Task: estimate the HSE06 result for BaZnGa [P63/mmc].
Answer: theoretical band-gap energy 0.00 eV

Q: What does HSE06 give for BaCaBiBr [R-3m, no. 166]?
A: The theoretical band-gap energy is 2.46 eV.

Task: estimate the AM05 result for SrCu3Zn2 [P6/mmm, no. 191].
Answer: theoretical band-gap energy 0.00 eV

Q: What does HSE06 give for Ba2NF [R-3m, no. 166]?
A: The theoretical band-gap energy is 1.93 eV.

Task: estimate the optB86b-vdW+U result for Ba3TiZr2O9 [P-3m1, no. 164].
Answer: theoretical band-gap energy 2.90 eV

Task: estimate the r²SCAN+D4 result for Sb2S2Te [R-3m, no. 166] ((0001) plane strained biaxially by -1.5%).
Answer: theoretical band-gap energy 1.03 eV

Q: What does DD-r²SCANH give for BiAlO3 [R-3]?
A: The theoretical band-gap energy is 4.98 eV.

Q: What does PBEsol give for Hf2ZnN [P63/mmc] (at 4.5 GPa)?
A: The theoretical band-gap energy is 0.00 eV.

Task: estimate the HSE06 result for FrRbCu2Te2 [C2/m, no. 12].
Answer: theoretical band-gap energy 1.27 eV

Q: What does GW (G0W0@r²SCAN) give for ordered Sr0.25Ca0.75F2 [Pm-3m, no. 221]?
A: The theoretical band-gap energy is 10.62 eV.

Task: estimate the PBEsol result for KLaSn2O6 [C2/m, no. 12] (lattice fixed to that of KLaTi2O6).
Answer: theoretical band-gap energy 3.04 eV

Q: What does LDA give for Rb2SiGeH6 [Pm, no. 6]?
A: The theoretical band-gap energy is 1.89 eV.

Q: What does r²SCAN+SOC give for dihafnium nitride [P-3m1, no. 164]?
A: The theoretical band-gap energy is 0.00 eV.

Q: What does DD-RSH-CAM give for RbYIn2F6 [R3, no. 146] (at 1.5 GPa)?
A: The theoretical band-gap energy is 5.43 eV.

Q: What does mBEEF give for Ir2ZnGa [P4/mmm, no. 123]?
A: The theoretical band-gap energy is 0.00 eV.

Q: What does r2SCAN give for CdBeSSe [Pmn21, no. 31] (+2.4% biaxial (001) strain at constant perpendicular cell length)?
A: The theoretical band-gap energy is 2.35 eV.

Q: What does LDA (VWN) give for Mo3Nb3Pt2 [R32, no. 155]?
A: The theoretical band-gap energy is 0.00 eV.

Task: estimate the DD-RSH-CAM result for magnesium fluorotitanate [Fm-3m, no. 225].
Answer: theoretical band-gap energy 11.54 eV

Q: What does r²SCAN+D3(BJ)-ATM+SOC give for Zr4CN2 [I-4m2, no. 119] (lattice fixed to that of Nb4CN2)?
A: The theoretical band-gap energy is 0.00 eV.

Q: What does PBEsol give for MgZnSc4O8 [R3m]?
A: The theoretical band-gap energy is 3.90 eV.

Q: What does HSE06 give for TiNbAl2 [P4/mmm, no. 123]?
A: The theoretical band-gap energy is 0.00 eV.

When In2O3 (Ia-3) is measured, the optical gap is 3.75 eV (undoped).
Task: estimate the HSE12s result for bixbyite diindium trioxide.
Answer: theoretical band-gap energy 2.91 eV

Experimentally, unstrained SiC (6H, P63mc) has a band gap of 2.86 eV (298 K, indirect).
Q: What does GFN1-xTB (tight binding) give for 6H-carborundum [P63mc, no. 186] ((0001) plane strained biaxially by +0.8%)?
A: The theoretical band-gap energy is 2.28 eV.

Q: What does DD-r²SCANH+SOC give for Cs3Ag2Cl2Br3 [I4/mmm, no. 139] (-2% axial strain in the [110] direction)?
A: The theoretical band-gap energy is 5.42 eV.